Calculated properties

- a-InGaZnO4 (cooling rate 3 K/ps), In atom (bonded to 6 O; 3.96 Å from the defect) at interstitial H (charge -1; as H on metal; nearest metals Ga at 1.6 Å, Zn at 1.8 Å, Zn at 2.5 Å, Ga at 2.6 Å and Zn at 2.7 Å): HSE06 on r2SCAN geometries (remark: such values missed their lab check, which had only other elements; a learned potential made the glass; usually not the lowest form at this charge) nuclear quadrupole interaction constant C_Q(¹¹⁵In) -467 MHz